Q: What does RPBE give for a two-monolayer pseudomorphic Ta film on W(110) (remark: the added element's arrangement is assumed)?
A: The work function is 4.82 eV.

Task: estimate the rev-vdW-DF2 result for dissociation of adsorbed Al(C₂H₅)Cl into Al(C₂H₅)* and Cl* on Al-terminated Al₃Ti(110).
Answer: Al-Cl distance in the transition state (breaking bond) 3.29 Å, magnitude of the transition state's imaginary frequency (rigid slab) 54 cm-1, net Bader charge on the adsorbate in the transition state -0.82 e and zero-point correction to the forward barrier -0.01 eV

Task: estimate the DFT-HSE06 result for Na migration by the interstitial mechanism in InGaZnO4 (P2/m) (with its cations ordered, path: the lowest for long-range travel along one line, charge +1) (remark: a rival form or path lies close; not checked against measurements).
Answer: migration volume (positive if pressure raises the barrier) 6.3 Å³, slope of the migration barrier with tensile biaxial strain in the (001) plane 50 meV/% and slope of the migration barrier with tensile strain under uniaxial stress along [100] -36 meV/%

Q: What does r2SCAN+rVV10 give for the reaction Si-H* + WF6 → Si-WF5* + HF (ligand exchange on a hydrogen-ended surface) on dimerized Si₀.₅Ge₀.₅(100)-2×1 with one H adsorbed at each end of every dimer (A = 1.22 nm² per surface cell) (remark: one random arrangement of the alloy)?
A: The zero-point correction to the activation barrier (from the adsorbed state) is -0.06 eV, the zero-point correction to the transition-state energy (relative to the separated reactants) is -0.05 eV, the zero-point correction to the adsorption energy before reaction is 0.01 eV and the zero-point correction to the reaction energy (from the separated reactants to the separated products) is -0.01 eV.